Simulation summary

| formula | method | remark | result |
|---|---|---|---|
| SiCl3I(ads) → SiCl2I(ads) + Cl(ads) on Si-terminated C54-phase TiSi2(111) | optB88-vdW//rev-vdW-DF2 | not checked against measurements | reaction energy E_rxn, non-interacting separate adsorbates -0.78 eV |
| gas-phase MoBr(CO)2⁺ production via e⁻ + MoBr(CO)3 → MoBr(CO)2⁺ + CO + 2e⁻ | r²SCAN-D4//ωB97X-D3(BJ) | not checked against measurements; a ground state's spin is unsure | thermodynamic threshold energy at 0 K 9.99 eV |